Simulation summary

| Compound | Space group | System | Theory | Remark | Result |
|---|---|---|---|---|---|
| a single Rh adatom at a B step (with a triangular microfacet), with Si in every second site of its edge, of Rh(111) | - | - | transition-state theory on PBEsol | the same calculation in r2SCAN+rVV10 missed its lab check on barriers; the added element's arrangement is assumed | rate per path of hopping along the step's foot (25 °C) 6.4e-06 s⁻¹; rate per path of hopping along the step's foot (100 °C) 0.022 s⁻¹; rate per path of hopping along the step's foot (250 °C) 230 s⁻¹; rate per path of hopping along the step's foot (400 °C) 40000 s⁻¹ |
| the aqueous cleavage of the Si-F bond of Si(OH)3-F by NH3 | - | 3 further explicit waters, etchant at 1 mol/L, associative path | ωB97M-V/SMD//B3LYP-D4 | this method missed its lab check | Gibbs energy of the reactant complex relative to the separated reactants (25 °C) 16.4 kJ/mol; Gibbs energy of the first transition state relative to the separated reactants (Si-N forms, 25 °C) 35.6 kJ/mol; Gibbs energy of the intermediate relative to the separated reactants (adduct, 25 °C) 18.5 kJ/mol; Gibbs energy of the second transition state relative to the separated reactants (Si-F breaks, 25 °C) 71.4 kJ/mol; Gibbs energy of the product complex relative to the separated reactants (25 °C) 67.6 kJ/mol |
| hexagonal Laves phase YOs₂ | - | structure optimized with r2SCAN | HSE06 | - | mean Fermi velocity 3.95 ×10⁵ m/s |
| adsorbate-free W(110) | - | C atom (bonded to H, O and 2 C) of intact adsorbed iPrOH, surface coverage 0.88 nm⁻² | RPBE ΔSCF on r2SCAN+rVV10 geometries | its lab check passed, but had no case like this | core-level C 1s binding energy (from the Fermi level, calibrated to one measured line) 286.79 eV |
| MoF₂* on O-precovered Mo(110), 6.2 O nm⁻² | - | simulation cell of 1.12 nm² in the surface plane | RPBE//rev-vdW-DF2 | the same calculation in rev-vdW-DF2 missed its lab check on clean surfaces; the layer rearranges into a higher form than its reference, and a lower one may exist | formation energy (against Mo(s), HF(g) and H2(g)) -0.39 eV; change in adsorption energy from the clean surface (positive if weaker) 1.03 eV |
| substitutional F at the O site in a-InGaZnO with In:Ga:Zn = 1:3:2 | - | O site, first coordination shell in the undefected structure: 2 Ga (1.82, 1.88 Å) + 1 Zn (1.94 Å) | DD-PBE0 | a learned potential made the glass; not checked against measurements; one site in one model; the ion has left its site, so it's more like an interstitial near a neutral vacancy | transition level below conduction band (+1/-1) 0.16 eV |
| amorphous multicomponent oxide with In, Ga and Zn cations in a mole ratio of 1:2:1 | - | O atom (bonded to 1 In, 1 Ga and 2 Zn; 3.42 Å from the defect) at an O vacancy holding one H (charge -1; as H on metal; the missing O was bonded to 1 In, 2 Ga and 1 Zn; nearest metals Ga at 1.8 Å, In at 2.0 Å, In at 2.2 Å, Zn at 2.5 Å and In at 3.2 Å) | LAK on r2SCAN geometries | such values missed their lab check; a learned potential made the glass; the structure isn't a minimum in HSE06; metals trap two of the electrons, and in HSE06 such forms are almost never as stable as charge +1 | quadrupole coupling C_Q of ¹⁷O 1.28 MHz |
| low-density SiO₂ glass | - | one CO molecule, one amorphous cell, at its Si8O8 ring bottleneck, nearest atom 2.76 Å from the center in the gas-free matrix, minimum penetrant–matrix distance C–O 2.85 Å | PBE0-D3(BJ) on r2SCAN+rVV10 geometries | not checked against measurements; the glass is a bond-switching model | barrier to permeation (highest point of the easiest path through the glass, relative to the free gas) -0.13 eV; barrier to diffusion (highest point of the easiest path through the glass, relative to the lowest site) 0.22 eV |
| the reaction AlClF2* → AlClF* + F* on Al/Ni-terminated NiAl(110) | - | - | harmonic transition-state theory on r2SCAN+rVV10//rev-vdW-DF2 | the same calculation in rev-vdW-DF2 missed its lab check on barriers | log10 of the forward rate constant in s⁻¹ (200 °C) 3.6; log10 of the forward rate constant in s⁻¹ (300 °C) 5.3; log10 of the forward rate constant in s⁻¹ (400 °C) 6.5; log10 of the backward rate constant in s⁻¹ (300 °C, per site at unit coverages) 11.1; log10 of the reaction probability per collision from the gas (300 °C) 0.0 |
| Al₂O₃ (amorphous) | - | reaction Al-O + H2O → Al-OH + H-O of one molecule with one Al-O bond, a single typical 1.78 Å bond between the attacked Al (bound to 5 O) and the leaving O (bound to 3 Al, angles to the bond 129° and 136°) | r2SCAN+rVV10 | a learned potential made the glass; other bonds change too; the attacked bond doesn't fully break | zero-point correction to the reaction energy (from the free gas and the empty glass) 0.15 eV |
| HOCO → CO₂ + H (gas phase) | - | parent molecule: hydroxyformyl radical | ωB97M-V//ωB97X-D3(BJ) | not checked against measurements | bond dissociation energy at 0 K -0.04 eV |
| freestanding (100)-oriented tetragonal HfO₂ (P42/nmc) thin film with a thickness of 16 cation layers | - | indexed with a = 3.6 Å, b = 3.6 Å, c = 5.2 Å, no adsorbates | one-shot HSE06 on r2SCAN+rVV10 orbitals and geometries | not checked against measurements; the k-mesh can miss a band edge | ionisation energy (mean of both faces) 6.62 eV; electron affinity (mean of both faces) 1.26 eV; computed band gap (counting any surface states) 5.37 eV |
| zinc blende SiGe | F4̄3m, No. 216 | boron-hydrogen pair (B_Ge–Hᵢ), an ordered alloy, charge 0, C3v symmetry, local vibrational mode: the 2nd highest of 6, 2-fold degenerate | r2SCAN | - | share of the mode's kinetic energy (on the defect's B) 0.80; share of the mode's kinetic energy (on a Si 2.08 Å from the defect's B, the highest in share of 3 such) 0.06; share of the mode's kinetic energy (on a Si 2.08 Å from the defect's B, the 2nd highest in share of 3 such) 0.06; share of the mode's kinetic energy (on a Si 2.08 Å from the defect's B, the 3rd highest in share of 3 such) 0.06 |
| low-density a-InGaZnO₄ model with ρ = 4.75 g·cm⁻³ | - | Ga atom (bonded to 4 O; 3.72 Å from the defect) at interstitial H (charge +1; as a hydroxyl; nearest metals Ga at 2.4 Å, In at 2.7 Å, Ga at 3.3 Å, Zn at 3.5 Å and Ga at 3.7 Å) | r2SCAN | not checked against measurements; a learned potential made the glass; without the cell's charged background, about 0.2 eV higher per unit of positive charge; with the core hole its sign may differ | initial-state Ga 1s binding-energy shift (relative to its element's mean in the defect-free film) -0.68 eV; initial-state Ga 1s binding-energy shift (relative to the same atom without the defect) 0.01 eV |
| pristine m-ZrO₂(1̄11) after substitution of S for 1.5 O/nm² | - | reaction O(surface) + 1/2 S2(g) → S(surface) + 1/2 O2(g), lateral cell area of 1.33 nm² | r2SCAN+rVV10 | not checked against measurements | mean reaction energy (from zero up to this coverage) 1.27 eV |
| MoSi₂ (molybdenum disilicide) | I4/mmm, No. 139 | P replacing Si at a stacking fault with (110) fault plane, R = 1/4[11̄1] | r2SCAN | not checked against measurements | segregation energy (on the site nearest the fault plane, negative if bound) 0.197 eV; segregation energy (on the lowest site near the fault, negative if bound) 0.047 eV |